1. transition state of the gas-phase oxidative addition Rh(EtCp)(CO) + NH3 → RhH(EtCp)(NH2)(CO), S = 0 pathway: ωB97X-D3(BJ) modulus of the imaginary frequency ω‡ 1066 1/cm, overall charge on the first reactant's atoms by Hirshfeld (stockholder) partitioning 0.13 e
2. rhombohedral barium titanate, B(O) center: HSE06 (remark: this charge state isn't settled) nearest-neighbor B-O distance (charge state +5) 1.37 Å, B off-site displacement, q = +5 2.45 Å, nearest-neighbor B-O distance (charge state +4) 1.37 Å, B off-site displacement, q = +4 2.50 Å, nearest-neighbor B-Ti distance (charge state -2) 2.04 Å, B off-site displacement, q = -2 0.06 Å